Computed values

Q: What does PBEsol give for nitrogen hopping between interstitial positions in rock-salt tantalum carbide (path: the lowest for long-range travel) (remark: not checked against measurements)?
A: The migration barrier is 0.97 eV, the migration volume (positive if pressure raises the barrier) is -1.1 Å^3, the dE_m/dε for in-plane biaxial strain, (001) plane (ε > 0 in tension) is 41 meV/% and the dE_m/dε (uniaxial stress ∥ [100], tensile ε > 0) is 18 meV/%.